| compound | space group | system | theory | remark | result |
|---|---|---|---|---|---|
| In₃Te | #62 | (001) face, 6.5 Å thin film | DFT (LDA) | - | DOS near E_F (about ±0.2 eV) 0.430 states/eV per atom |
| TiNbSi₄ | #12 | (100) face, 20.4 Å thin film | DFT-r2SCAN | - | DOS near E_F (about ±0.2 eV) 0.489 states/eV per atom |
| ordered ZrNi₂In₀.₅Ga₀.₅ | #164 | (10-10) face, 7.2 Å thin film | DFT-PBEsol | - | DOS near E_F (about ±0.2 eV) 0.747 states/eV per atom |
| Ti₄AlGeN₂ | #187 | (11-20) face, 6.0 Å thin film | DFT-PBEsol | - | DOS near E_F (about ±0.2 eV) 0.604 states/eV per atom |
| Hf₂NiC | #63 | (001) face, 10.1 Å thin film | DFT-HSE06 | - | DOS near E_F (about ±0.2 eV) 0.299 states/eV per atom |
| CaIn₃Bi₂ | #15 | (100) face, 10.6 Å thin film | DFT-PBEsol | doubtful | DOS near E_F (about ±0.2 eV) 0.455 states/eV per atom |
| W₄B₃ | - | (010)-oriented slab, with a thickness of about 8 Å | vdW-DF3-opt1 | - | DOS near E_F (about ±0.2 eV) 0.575 states/eV per atom |
| ScPdGa | #62 | (001) face, 7.5 Å thin film | DFT-PBEsol | - | DOS near E_F (about ±0.2 eV) 0.768 states/eV per atom |
| LaCuIn | #189 | (10-10) face, 19.3 Å thin film | r²SCAN+SOC | - | DOS near E_F (about ±0.2 eV) 0.694 states/eV per atom |
| C40 niobium disilicide | #180 | (0001) face, 13.1 Å thin film | DFT (LDA) | - | DOS near E_F (about ±0.2 eV) 0.666 states/eV per atom |
| CaPdBi | F-43m | - | vdW-DF-cx | - | DOS near E_F (about ±0.2 eV) 0.720 states/eV per atom; ⟨v_F⟩ 4.652 10⁵ m/s |
| Mn₃Ga₂Al | #65 | (100) face, 7.6 Å thin film | WC | doubtful | DOS near E_F (about ±0.2 eV) 0.831 states/eV per atom; spin polarization around the Fermi energy -10.60 % |
| VMo₂ | #12 | - | r²SCAN+rVV10 | - | DOS near E_F (about ±0.2 eV) 0.523 states/eV per atom |
| TiW₂ | #139 | (001) face, 9.5 Å thin film | HSE12s | - | DOS near E_F (about ±0.2 eV) 1.170 states/eV per atom |
| RuCo₂Al | - | (110)-oriented slab, with a thickness of about 8 Å | HSEsol | - | DOS near E_F (about ±0.2 eV) 0.394 states/eV per atom; spin polarization around the Fermi energy -19.59 %; highest spin moment of any atom 1.991 Bohr magnetons |
| TaSiP | - | (100)-oriented slab, ~8 Å thick, indexed on the ordered crystal's axes, outermost Ta replaced by Nb | DFT-r2SCAN | - | DOS near E_F (about ±0.2 eV) 0.386 states/eV per atom |
| Ti₂NbCN₂ | #139 | (001) face, 12.8 Å thin film | DFT (LDA) | - | DOS near E_F (about ±0.2 eV) 0.336 states/eV per atom |
| La₄YAu₅ | #123 | (110) face, 5.2 Å thin film | DFT-PBEsol | - | DOS near E_F (about ±0.2 eV) 1.093 states/eV per atom |
| TaW5Mo6 | Immm | (001) surface, 6.7 Å film | DFT-PBEsol | - | DOS near E_F (about ±0.2 eV) 0.917 states/eV per atom |
| Mg4La2PtCu | Amm2 | (010) surface, 6.5 Å film | DFT-HSE06 | - | DOS near E_F (about ±0.2 eV) 0.503 states/eV per atom |
| MnRhTe | #216 | (110) face, 4.3 Å thin film | WC | - | DOS near E_F (about ±0.2 eV) 0.827 states/eV per atom; spin polarization around the Fermi energy 90.78 %; highest spin moment of any atom 3.959 Bohr magnetons |
| Pt₂PdB | #63 | - | r²SCAN+rVV10 | - | DOS near E_F (about ±0.2 eV) 0.447 states/eV per atom |
| TiNi2Cu | Pmmn | - | DFT-HSE06 | - | DOS near E_F (about ±0.2 eV) 0.363 states/eV per atom |
| Ti₃ZnAl₂ | #123 | - | vdW-DF2 | - | DOS near E_F (about ±0.2 eV) 0.939 states/eV per atom |